DD-PBE0 on HSE06 geometries run on α-quartz SiO2 in No. 154, complex of a substitutional As impurity at the Si site and the H interstitial, charge -1, spin 1/2, about C1 symmetry, nucleus: O with 1 Si at 1.60 Å and 1 As at 1.87 Å, 1.87 Å from the atom with the most spin (remark: this charge is never the stable one) finished: isotropic ¹⁷O hyperfine coupling a = -3.11 MHz, axial ¹⁷O hyperfine coupling b (A∥ = a + 2b) = -5.60 MHz, quadrupole coupling eQVzz/h of ¹⁷O = -6.46 MHz, net spin on the atom (in its Voronoi cell) = 0.035 electrons